DFT results

We ran DFT-r2SCAN on neutral In on the Al site (In_Al) (site 4 of 4) in In2Al4PSb5 (space group P1, #1) (24-site supercell, all Δμ = 0 relative to the elemental phases) and found that its ΔE_f is 0.24 eV.
When BaAuIn2Ge (space group I4mm) is calculated with r²SCAN+D3(BJ)-ATM+SOC, the electronic density of states near the Fermi level (within about 0.4 eV) is 0.332 states/eV per atom.